DFT results

PbBi3Fe3TiO12 (P1), neutral O vacancy (site 6 of 12), 40-atom cell; HSE (remark: not the ground state); computed widest gap near the Fermi level 1.227 eV; computed gap between filled and empty levels 0.496 eV; net spin moment of the cell 28 μB; largest spin moment on one atom 3.998 μB